Computed values

compound & system & method & remark & result \\
\hline
unsupported 8-cation-layer (010) slab cleaved from ferroelectric o-HfO2 (Pca21) & in-plane variable-cell relaxation, area A taken as cut, bare surfaces, polar axis ∥ [001] & HSE06 on r²SCAN+rVV10 geometries & not checked against measurements; the k-mesh can miss a band edge & average ionization potential of the two surfaces 8.19 eV; χ (mean of both faces) 2.82 eV; computed E_g (counting any surface states) 5.38 eV \\
unsupported 8-cation-layer (110) slab cleaved from ferroelectric o-ZrO2 (Pca21) & ε_biaxial = -3%, bare slab, polar axis ∥ [001] & HSE06 on r²SCAN+rVV10 geometries & this method missed its lab check; it may have no barrier to the lower form; only metastable; the k-mesh can miss a band edge & ionization energy from the bulk VBM at the surface with the higher vacuum level 7.69 eV; ionisation energy from the bulk band edge (face with the lower vacuum level) 6.78 eV \\
unsupported 8-cation-layer Hf0.5Zr0.5O2 (112) slab cleaved from the tetragonal P42/nmc phase & hkl for a 3.6 × 3.6 × 5.2 Å cell, Hf/Zr planes alternating, +1 O (peroxide) per face per 37 Å² & r²SCAN+rVV10 & not checked against measurements; the k-mesh can miss a band edge & average ionization potential of the two surfaces 6.81 eV; χ (mean of both faces) 2.83 eV; computed E_g (counting any surface states) 3.98 eV \\
12-cation-layer rutile (P42/mnm) TiO2(001) slab in vacuum & clean surface & one-shot HSE06 on r²SCAN+rVV10 orbitals and geometries & this method missed its lab check; the k-mesh can miss a band edge & ionisation energy I from bulk E_v (mean of top and bottom faces) 6.64 eV \\